Computed values

formula  symmetry  system  functional  result
cubic InNiRhZr  F-43m  -  PBEsol  lowest optical phonon at the zone centre (negative if imaginary) 112.8 cm⁻¹
triclinic GaB4As3PSb  P1  -1.6% [100] uniaxial strain  PBEsol  lowest optical phonon at the zone centre (negative if imaginary) 143.4 cm⁻¹; mean electronic relative permittivity 11.45; long-wavelength refractive index (mean over directions) 3.384
tetragonal Ti2ZrYP2  I4mm  -  r2SCAN  lowest optical phonon at the zone centre (negative if imaginary) 149.9 cm⁻¹
trigonal TaZrLaO6  P-31c  in the LaTiTaO6 lattice  PBEsol  lowest optical phonon at the zone centre (negative if imaginary) 55.91 cm⁻¹; mean electronic relative permittivity 4.624; long-wavelength refractive index (mean over directions) 2.150; birefringence (extraordinary less ordinary index) -0.140
tetragonal AuNiPd4  P4/mmm  -  MACE-MPA-0 (machine-learned potential)  lowest optical phonon at the zone centre (negative if imaginary) 62.52 cm⁻¹
trigonal Al3NP2  P3m1  -  optB88-vdW  lowest optical phonon at the zone centre (negative if imaginary) 92.91 cm⁻¹
hexagonal Ga3Ba2Si  P6/mmm  under biaxial strain of -3% in the (11-20) plane  PBEsol  lowest optical phonon at the zone centre (negative if imaginary) 61.43 cm⁻¹
CsKH2  R3m  -  MACE-MPA-0 (machine-learned potential)  lowest optical phonon at the zone centre (negative if imaginary) 57.80 cm⁻¹
cubic IrWGe  F-43m  -  HISS+SOC  lowest optical phonon at the zone centre (negative if imaginary) 187.3 cm⁻¹
rhombohedral Ga5InP6  R3  -  r2SCAN  lowest optical phonon at the zone centre (negative if imaginary) 74.09 cm⁻¹
trigonal RuZrCl6  P31m  -  rVV10  lowest optical phonon at the zone centre (negative if imaginary) 61.79 cm⁻¹
tetragonal PtS  -  +2.25% shear, axes [110] and [001]  PBEsol  lowest optical phonon at the zone centre (negative if imaginary) 107.6 cm⁻¹
ScTa2Zn6  P6/mmm  -  PBEsol  lowest optical phonon at the zone centre (negative if imaginary) 78.73 cm⁻¹
Pd5Hg  Cmmm  on the lattice of Pd5Zn  PBEsol  lowest optical phonon at the zone centre (negative if imaginary) 119.7 cm⁻¹
BaZrSb2O8  P-3m1  -  PBEsol+D3(BJ)  lowest optical phonon at the zone centre (negative if imaginary) -74.13 cm⁻¹; mean electronic relative permittivity 3.729; long-wavelength refractive index (mean over directions) 1.931; birefringence (extraordinary less ordinary index) -0.036
monoclinic ThNa2Br2I4  C2/m  -  PET-MAD-S 1.6 (machine-learned potential)  lowest optical phonon at the zone centre (negative if imaginary) 26.35 cm⁻¹
CsRb2Ir3S6  Cm  +1% biaxial strain in the (001) plane  PET-MAD-S 1.6+D3(BJ) (machine-learned potential)  lowest optical phonon at the zone centre (negative if imaginary) 72.70 cm⁻¹
monoclinic AgCsO2  C2/c  -  SevenNet-l3i5+D3(BJ) (machine-learned potential)  lowest optical phonon at the zone centre (negative if imaginary) 48.01 cm⁻¹
Y2ZnGeN4  I-4  -  LDA  lowest optical phonon at the zone centre (negative if imaginary) 150.8 cm⁻¹
rhombohedral Hg2Cd3S5  R3m  -3% [0001] uniaxial strain  r2SCAN  lowest optical phonon at the zone centre (negative if imaginary) 18.70 cm⁻¹
rhombohedral AlAgRu4Mo2  R-3m  -  PET-OMat-S (machine-learned potential)  lowest optical phonon at the zone centre (negative if imaginary) 112.7 cm⁻¹
Rh2CuAl  Fm-3m  -  HSE06  lowest optical phonon at the zone centre (negative if imaginary) 192.9 cm⁻¹
orthorhombic SnSc2O5  Cmc21  -  rigid-ion Morse (force field)  lowest optical phonon at the zone centre (negative if imaginary) 71.67 cm⁻¹
monoclinic SnCdAg2S3Se  Cm  -  PBEsol  lowest optical phonon at the zone centre (negative if imaginary) 32.34 cm⁻¹
orthorhombic C2N2  Pbca  under an applied pressure of 3 GPa  r2SCAN+D3(BJ)  lowest optical phonon at the zone centre (negative if imaginary) 72.13 cm⁻¹
monoclinic Ta2CdO6  C2/m  -  PBEsol  lowest optical phonon at the zone centre (negative if imaginary) 79.30 cm⁻¹; mean electronic relative permittivity 4.525; mean lattice thermal conductivity at 300 K 3.938 W/(m K); mean lattice thermal conductivity at 300 K with a single isotope of each element 3.949 W/(m K); long-wavelength refractive index (mean over directions) 2.127
Pb2Sn2HgS5  Cm  -  r2SCAN  lowest optical phonon at the zone centre (negative if imaginary) 27.96 cm⁻¹
monoclinic GaAlIn4N6  Pm  +1% [100] uniaxial strain  r2SCAN  lowest optical phonon at the zone centre (negative if imaginary) 78.39 cm⁻¹
SrNi2Si  Pmmn  -  PET-OMat-S (machine-learned potential)  lowest optical phonon at the zone centre (negative if imaginary) 58.94 cm⁻¹
rhombohedral GaV3O6  R3  -  r2SCAN  lowest optical phonon at the zone centre (negative if imaginary) -317.1 cm⁻¹
HfTi4S10  C2/m  +0.8% biaxial strain in the (001) plane  rVV10  lowest optical phonon at the zone centre (negative if imaginary) -87.57 cm⁻¹
Ta2NbWRu2  Cmmm  at 20 GPa  HSE06  lowest optical phonon at the zone centre (negative if imaginary) 114.9 cm⁻¹